According to DD-PBE0 on HSE06 geometries, a nearest-neighbor C_N–Ca_Al pair in AlN (aluminium nitride) (defect charge -1, electron spin 1/2, point symmetry close to C_3v) has a N↑ − N↓ summed over all Al atoms of 0.05 electrons, a N↑ − N↓ summed over all C atoms of 0.71 electrons, a N↑ − N↓ summed over all Ca atoms of 0.09 electrons and a N↑ − N↓ summed over all N atoms of 0.15 electrons.
According to PBEsol on HSE06 geometries, a Mo_i center in α-aluminum(III) oxide (R-3c) (Q = +2, S = 1, ~S6) has a N↑ − N↓ summed over all Al atoms of 0.06 electrons, a N↑ − N↓ summed over all Mo atoms of 1.46 electrons and a N↑ − N↓ summed over all O atoms of 0.49 electrons.